crystal & symmetry & system & theory & remark & result \\
\hline
diffusion of the pair of substitutional Ta and a vacancy on Si sites in bulk C11b WSi2 & - & - & GGA-PBEsol & not checked against measurements & migration barrier 1.40 eV \\
TiAl$_{3}$ & I4/mmm, tetragonal & Rh diffusing by the vacancy mechanism, initial configuration Rh on Al site plus V(Al), ground-state pair has Rh shifted to the Ti site & r²SCAN & not checked against measurements; activation energies built on it missed their lab check & migration barrier (within the (001) plane) 1.59 eV; upper bound on the migration barrier (in all three dimensions) 2.16 eV; top of the highest hop in which the guest moves (above the lowest guest-vacancy pair) 1.59 eV \\
theta-TaN & P$\bar{6}$m2, hexagonal & vacancy-mediated vanadium diffusion on the Ta sublattice, path: the lowest for long-range travel within one plane & GGA-PBEsol & not checked against measurements & migration barrier 3.48 eV; migration volume (positive if pressure raises the barrier) 3.0 Å³; slope of the migration barrier with tensile biaxial strain in the (001) plane -149 meV/%; slope of the migration barrier with tensile strain under uniaxial stress along [100] (minimum over orientations) -113 meV/%; slope of the migration barrier with tensile strain under uniaxial stress along [100] (maximum over orientations) 68 meV/% \\
NbSi$_{2}$ & P6$_{2}$22, hexagonal & Cu diffusing by the vacancy mechanism, substitutional on the Si site, paired with V_Si & r²SCAN & not checked against measurements; activation energies built on it missed their lab check & migration barrier (along [001]) 0.78 eV; upper bound on the migration barrier (in all three dimensions) 1.02 eV; top of the highest hop in which the guest moves (above the lowest guest-vacancy pair) 0.78 eV \\
RuAl & Pm$\bar{3}$m, cubic & In diffusing by the vacancy mechanism, substitutional on the Al site, paired with V_Al & RPBE on r²SCAN geometries & not checked against measurements; a structure wasn't relaxed in its final electronic state; an upper bound; activation energies built on it missed their lab check & migration barrier (in all three dimensions) 3.17 eV; top of the highest hop in which the guest moves (above the lowest guest-vacancy pair) 3.01 eV \\
TiSi$_{2}$ & Cmcm, orthorhombic & Cd interstitial migration, cell edges ordered a < c < b & r²SCAN & not checked against measurements & migration barrier (along [100]) 1.37 eV; migration barrier (within the (010) plane) 1.53 eV; upper bound on the migration barrier (in all three dimensions) 1.84 eV; solution energy at the highest saddle (against bulk Cd) 7.07 eV; energy of the true interstitial above the lowest form, where it takes a host atom's site 1.03 eV; migration barrier as a true interstitial, never resting on a host atom's site 1.68 eV \\
IrSi & Pnma, orthorhombic & Sn diffusing by the vacancy mechanism, replacing silicon, paired with a silicon vacancy, b the shortest and c the longest axis & RPBE on r²SCAN geometries & not checked against measurements; an upper bound; activation energies built on it missed their lab check & migration barrier (along [010]) 1.38 eV; upper bound on the migration barrier (in all three dimensions) 2.64 eV; top of the highest hop in which the guest moves (above the lowest guest-vacancy pair) 0.89 eV \\
diffusion of the pair of substitutional W and a vacancy on Si sites along the (110) twin boundary in MnP-type NiSi & - & - & r²SCAN & not checked against measurements; a path might leave an antisite behind; may depend on the cell's width & migration barrier (along [001]) 1.58 eV; migration barrier (along [1-10]) 1.58 eV; migration barrier in the easiest direction minus the bulk's 0.33 eV; migration barrier in the easiest direction minus the bulk's, plus the segregation energy -1.50 eV \\
OsAl & Pm$\bar{3}$m, cubic & Fe diffusing by the vacancy mechanism, substitutional on the Al site, paired with V_Al & r²SCAN & not checked against measurements; activation energies built on it missed their lab check & migration barrier (in all three dimensions) 4.81 eV; top of the highest hop in which the guest moves (above the lowest guest-vacancy pair) 4.81 eV \\
diffusion of the interstitial C in bulk fluorite CoSi2 & - & - & RPBE & not checked against measurements; the defect's lowest form includes an antisite, and might come apart; some host atoms leave their sites in the lowest form & migration barrier 1.18 eV \\
Ta2AlC & P63/mmc & Ni migration by the interstitial mechanism & PBEsol on r²SCAN geometries & not checked against measurements & migration barrier (within the (001) plane) 0.97 eV; upper bound on the migration barrier (in all three dimensions) 7.23 eV; solution energy at the highest saddle (against bulk Ni) 0.95 eV \\
RuTi & Pm$\bar{3}$m, cubic & La diffusing by the vacancy mechanism, substitutional on the Ti site, paired with V_Ti & RPBE on r²SCAN geometries & not checked against measurements; an upper bound; activation energies built on it missed their lab check & migration barrier (in all three dimensions) 2.64 eV; top of the highest hop in which the guest moves (above the lowest guest-vacancy pair) 0.70 eV \\